DFT results

With optB88-vdW//rev-vdW-DF2, we obtain for the reaction Ni(Me-amd)* → Ni(CH3NC(CH3)NCH2)* + H* on Ni/Si-terminated NiSi(111) (Me-amd: N,N'-dimethylacetamidinate) (remark: the same calculation in rev-vdW-DF2 missed its lab check; the barrier may be too low, as DFT didn't follow the whole path) an activation barrier from the adsorbed reactant of 1.43 eV.
Calculations on the reaction CH3F* → CH3* + F* on Al/Ni-terminated NiAl(110) with optB88-vdW//rev-vdW-DF2 (remark: the same calculation in rev-vdW-DF2 missed its lab check) yield an activation barrier from the adsorbed reactant of 0.63 eV and an energy of the transition state relative to the gas-phase reactant of 0.33 eV.
With rev-vdW-DF2, we obtain for the reaction MoCp(CO)2(NO)* → MoCp(CO)(NO)* + CO* on Mo(110) precovered with 4.6 H per nm² (1.75 nm² cell) (remark: this method missed its lab check on clean surfaces' barriers) an activation barrier from the adsorbed reactant of 0.57 eV, an energy of the transition state relative to the gas-phase reactant of -5.52 eV and an energy of the transition state less that on the clean surface, both relative to the gas of 0.07 eV.
With optB88-vdW//rev-vdW-DF2, we obtain for BNB* dissociation to BN* + B* at the (10-15) surface of ruthenium (remark: the same calculation in rev-vdW-DF2 missed its lab check) an activation barrier from the adsorbed reactant of 1.19 eV.
With rev-vdW-DF2, we obtain for Ti(NH2)Br2* dissociation to Ti(NH)Br2* + H* on the TiN(100) surface exposing both N and Ti (remark: this method missed its lab check) an activation barrier from the adsorbed reactant of 0.98 eV.
Calculations on the reaction CH3CC(a) → CH2CC(a) + H(a) on RhSi(011) in the MnP structure with Si termination (axes b < a < c) with optB88-vdW//rev-vdW-DF2 (remark: the same calculation in rev-vdW-DF2 missed its lab check) yield an activation barrier from the adsorbed reactant of 1.77 eV.
Calculations on the dissociation of adsorbed CH2C(CH2)N into adsorbed CH2CN and CH2 on the Si-terminated CoSi2(111) surface with optB88-vdW//rev-vdW-DF2 (remark: the same calculation in rev-vdW-DF2 missed its lab check) yield an activation barrier from the adsorbed reactant of 1.82 eV.
Calculations on the reaction Ru(CO)2* → Ru(CO)* + CO* on Ru/Si-terminated CsCl-type RuSi(110) with rev-vdW-DF2 (remark: this method missed its lab check) yield an activation barrier from the adsorbed reactant of 0.69 eV.